Simulation summary

Ru2RhNi in No. 156 by DFT-PBE -> DOS near EF (about ±0.2 eV) 1.275 states/eV per atom, average Fermi velocity 3.217 10⁵ m/s, unscreened plasma energy averaged over polarisation directions 6.312 eV, unscreened plasma energy in the basal plane 6.542 eV, Drude ħω_p (c-axis component) 5.825 eV, direction-averaged ρλ 5.571 10⁻¹⁶ Ω m²
Nb3Ni3SnGeSi2 in No. 6 by DFT-r2SCAN -> DOS near EF (about ±0.2 eV) 0.532 states/eV per atom
L21 ScAg2In, in the ScAg2Al lattice by DFT-PBE -> DOS near EF (about ±0.2 eV) 0.371 states/eV per atom, average Fermi velocity 6.255 10⁵ m/s, unscreened plasma energy averaged over polarisation directions 4.671 eV, direction-averaged ρλ 14.53 10⁻¹⁶ Ω m²
ReSSe, sheet, in the WSSe lattice by DFT-PBEsol -> DOS near EF (about ±0.2 eV) 1.098 states/eV per atom
CoRuAl2 in No. 123, [001] axis strained by +3%, remaining dimensions unchanged by DFT-r2SCAN -> DOS near EF (about ±0.2 eV) 0.451 states/eV per atom, average Fermi velocity 4.754 10⁵ m/s
TiTaRuAl in No. 99, in the TiTaRuCo lattice by SCAN -> DOS near EF (about ±0.2 eV) 0.963 states/eV per atom, average Fermi velocity 1.928 10⁵ m/s
Pt2GeSi in P21/m, +1% biaxial strain in the (001) plane by DFT-PBE -> DOS near EF (about ±0.2 eV) 0.249 states/eV per atom
RuCo2Si6 in No. 164, +2% biaxial (11-20) strain at constant perpendicular cell length by DFT (LDA) -> DOS near EF (about ±0.2 eV) 0.369 states/eV per atom, mean biaxial stress (tension positive) 8.047 GPa
hcp elemental tantalum by DFT-PBEsol -> DOS near EF (about ±0.2 eV) 1.240 states/eV per atom, average Fermi velocity 5.137 10⁵ m/s
Na4OsN2S in No. 123 by DFT-PBEsol -> DOS near EF (about ±0.2 eV) 0.166 states/eV per atom
PtAl2 (platinum dialuminide) in No. 225, in the PtIn2 lattice by DFT-r2SCAN -> DOS near EF (about ±0.2 eV) 0.436 states/eV per atom, average Fermi velocity 9.720 10⁵ m/s
LaIn2Sn in No. 123, in the LaSnPb2 lattice by DFT-PBE (remark: doubtful) -> DOS near EF (about ±0.2 eV) 0.703 states/eV per atom, average Fermi velocity 4.941 10⁵ m/s
Sr (strontium) in No. 229, +1.6% biaxial (001) strain at constant perpendicular cell length by DFT-PBEsol -> DOS near EF (about ±0.2 eV) 1.196 states/eV per atom, E(ε) − E(0) 1.694 meV/atom, mean biaxial stress (tension positive) 0.395 GPa
Rh (elemental rhodium) by DFT-PBEsol -> DOS near EF (about ±0.2 eV) 1.282 states/eV per atom, average Fermi velocity 6.201 10⁵ m/s, Hill-averaged shear modulus GH 177.1 GPa, Hill Young's modulus EH 443.1 GPa, elastic stiffness coefficient c11 473.9 GPa, elastic stiffness coefficient c12 207.9 GPa [lab value: shear modulus = 149.9 GPa, Young's modulus = 379 GPa (fcc), C11 = 413 GPa (fcc, 300 K), C12 = 194 GPa (fcc, 300 K)]
B2 ruthenium monosilicide, [001] axis strained by -4.5%, remaining dimensions unchanged by WC (remark: doubtful) -> DOS near EF (about ±0.2 eV) 0.112 states/eV per atom
ThSbSe in P4/nmm, on the lattice of ThSbTe by DFT-r2SCAN -> DOS near EF (about ±0.2 eV) 0.504 states/eV per atom, Hill-averaged shear modulus GH 25.89 GPa, Hill Young's modulus EH 65.85 GPa, elastic stiffness coefficient c11 75.49 GPa, elastic stiffness coefficient c12 32.19 GPa, elastic stiffness coefficient c13 31.42 GPa
A15 Ta3Au in Pm-3n by optB86b-vdW -> DOS near EF (about ±0.2 eV) 1.474 states/eV per atom
HfTa2NbC4 in R3m by DFT-PBEsol -> DOS near EF (about ±0.2 eV) 0.292 states/eV per atom
SbAlP2 in No. 160 by DFT-PBEsol (remark: doubtful) -> DOS near EF (about ±0.2 eV) 0.153 states/eV per atom
Co6ZnGeC2 in No. 123, (001)-plane biaxial strain: -1.6% by DFT-PBE -> DOS near EF (about ±0.2 eV) 0.570 states/eV per atom
ReSTe in No. 187, 2 GPa by DFT-r2SCAN -> DOS near EF (about ±0.2 eV) 0.848 states/eV per atom
Sr2TiMnTe6 in P-3m1 by DFT-PBEsol -> DOS near EF (about ±0.2 eV) 0.586 states/eV per atom, spin polarization near the Fermi level 14.14 %, largest local magnetic moment (spin contribution) 3.116 Bohr magnetons
PdPtSe2 in No. 164 by DFT-PBEsol -> DOS near EF (about ±0.2 eV) 0.509 states/eV per atom, average Fermi velocity 4.753 10⁵ m/s, Hill-averaged shear modulus GH 9.79 GPa, Hill Young's modulus EH 28.69 GPa, elastic stiffness coefficient c11 152.5 GPa, elastic stiffness coefficient c12 140.1 GPa
BiAlSe3 in No. 167 by DFT-PBEsol (remark: doubtful) -> DOS near EF (about ±0.2 eV) 0.131 states/eV per atom